DFT results

Calculations on AlZrLu [I4/mmm, tetragonal] with a learned potential, on a structure that the potential relaxed and DFT didn't yield a volume after relaxation with a machine-learning interatomic potential instead of DFT of 23.48 Å^3/atom, a MLFF formation energy E_form of the MLFF-optimised structure without DFT re-optimisation of -0.268 eV atom⁻¹ and a MLIP energy above competing phases (MLIP-relaxed structure, no DFT relaxation) of 92 meV atom⁻¹. Calculations on an ilmenite-type TiZnO3(0001) slab (on: cation, u: Ti 0) with r2SCAN+U with 0 eV on Ti yield a H2O adsorption energy (ΔE_ads) at a cationic metal or metalloid center of -0.82 eV, a NH3 adsorption energy (ΔE_ads) at a cationic metal or metalloid center of -1.10 eV and a H2O adsorption energy minus NH3 adsorption energy on a metal/metalloid cation of 0.28 eV. With r2SCAN meta-GGA, we obtain for AlCuTh [P6_3/mmc, hexagonal] a magnetic moment per atom of 0.00 μB/atom. Calculations on W6Zn5Cs4O25 [R3, rhombohedral] with r2SCAN meta-GGA yield a G of 8 GPa and a modulus of elasticity of 20 GPa. Calculations on WNb4CN4 [C2, monoclinic] with r2SCAN meta-GGA yield a bulk elastic modulus of 342 GPa. Calculations on a SnCa3Te5(001) slab [I-4m2, tetragonal] with r2SCAN meta-GGA yield a surface energy γ of 0.08 J m⁻². Calculations on Ca4NaB3N6 [Im-3m, cubic] with HSE06 hybrid DFT yield a computed E_gap of 3.21 eV. With r2SCAN meta-GGA, we obtain for Ta3B4As [P-6m2, hexagonal] a ΔEf of -0.66 eV atom⁻¹. Calculations on 1T-IrTe2 with r2SCAN meta-GGA yield a G of 22 GPa and a modulus of elasticity of 57 GPa. With HSE06 hybrid DFT, we obtain for Al4ZnAs4Se [R3m, rhombohedral] a computed E_gap of 2.14 eV. Calculations on Hf9C4N6 [P-1, triclinic] with r2SCAN meta-GGA yield a G of 184 GPa and a modulus of elasticity of 440 GPa. Calculations on BiAl2Ti3 [P4/nmm, tetragonal] with r2SCAN meta-GGA yield a crystal density of 5.59 g/cm3, a decomposition energy ΔEd (compound minus competing phases) of 139 meV atom⁻¹, a cohesive energy of 4.16 eV atom⁻¹ and a D(EF) of 0.50 per eV per atom.